DFT results

We ran r²SCAN on KLi6TaO6 (R-3m) and found that its highest phonon frequency is 783 cm-1, its highest longitudinal phonon frequency at gamma is 744 cm-1, its mean phonon frequency is 405 cm-1, its Debye temperature of the mean phonon frequency is 778 K, its widest phonon gap is 9 cm-1 and its zero point energy is 75.4 meV/atom.
When P1 Sb1 Sr2 Zn1 (P2_1/m, No. 11) is calculated with r²SCAN+rVV10, the highest phonon frequency is 388 cm-1, the highest longitudinal phonon frequency at gamma is 388 cm-1, the mean phonon frequency is 139 cm-1, the Debye temperature of the mean phonon frequency is 267 K, the widest phonon gap is 99 cm-1 and the zero point energy is 25.9 meV/atom.
We ran r²SCAN on Cu6 S8 W1 Zr1 (F-43m, No. 216) and found that its highest phonon frequency is 439 cm-1, its mean phonon frequency is 205 cm-1, its Debye temperature of the mean phonon frequency is 394 K, its widest phonon gap is 109 cm-1, its zero point energy is 38.2 meV/atom and its isochoric specific heat at 298 K is 0.395 J/(g K).
We ran r²SCAN+U on Cr1 O6 Sn1 V1 (P4_2nm, No. 102) and found that its highest phonon frequency is 789 cm-1, its mean phonon frequency is 394 cm-1, its Debye temperature of the mean phonon frequency is 756 K, its widest phonon gap is 18 cm-1, its zero point energy is 73.3 meV/atom and its isochoric specific heat at 298 K is 0.518 J/(g K).
We ran r²SCAN on chalcopyrite AgAlSe2 and found that its highest phonon frequency is 389 cm-1, its highest longitudinal phonon frequency at gamma is 389 cm-1, its mean phonon frequency is 170 cm-1, its Debye temperature of the mean phonon frequency is 327 K, its widest phonon gap is 115 cm-1 and its zero point energy is 31.7 meV/atom.
We ran r²SCAN on In1 Ni2 Sb1 Ti2 (I-42d, No. 122) and found that its highest phonon frequency is 286 cm-1, its highest longitudinal phonon frequency at gamma is 286 cm-1, its mean phonon frequency is 194 cm-1, its Debye temperature of the mean phonon frequency is 373 K, its widest phonon gap is 29 cm-1 and its zero point energy is 36.1 meV/atom.
We ran r²SCAN on Au1 S2 Sc1 (R-3m, No. 166) and found that its highest phonon frequency is 429 cm-1, its highest longitudinal phonon frequency at gamma is 424 cm-1, its mean phonon frequency is 202 cm-1, its Debye temperature of the mean phonon frequency is 387 K, its widest phonon gap is 27 cm-1 and its zero point energy is 37.5 meV/atom.
When Ba1 Pr2 S5 Zn1 (I4/mcm, No. 140) is calculated with r²SCAN, the highest phonon frequency is 396 cm-1, the highest longitudinal phonon frequency at gamma is 396 cm-1, the mean phonon frequency is 167 cm-1, the Debye temperature of the mean phonon frequency is 321 K, the widest phonon gap is 54 cm-1 and the zero point energy is 31.1 meV/atom.
When SnSO4 (Pnma) is calculated with r²SCAN+rVV10, the highest phonon frequency is 1245 cm-1, the highest longitudinal phonon frequency at gamma is 1245 cm-1, the mean phonon frequency is 455 cm-1, the Debye temperature of the mean phonon frequency is 873 K, the widest phonon gap is 311 cm-1 and the zero point energy is 84.6 meV/atom.
We ran r²SCAN on Ba4 Bi3 In1 O12 (Im-3m, No. 229) (remark: has imaginary modes; may be too low, without LO-TO splitting) and found that its highest phonon frequency is 640 cm-1.
When S3 Se1 Sn1 Zr1 (Pmn2_1, No. 31) is calculated with r²SCAN+rVV10, the highest phonon frequency is 342 cm-1, the highest longitudinal phonon frequency at gamma is 341 cm-1, the mean phonon frequency is 184 cm-1, the Debye temperature of the mean phonon frequency is 354 K, the widest phonon gap is 0 cm-1 and the zero point energy is 34.3 meV/atom.
We ran r²SCAN+rVV10 on CdSn2F6·6H2O (P-1) and found that its highest phonon frequency is 3538 cm-1, its highest longitudinal phonon frequency at gamma is 3538 cm-1, its mean phonon frequency is 908 cm-1, its Debye temperature of the mean phonon frequency is 1742 K, its widest phonon gap is 1655 cm-1 and its zero point energy is 168.8 meV/atom.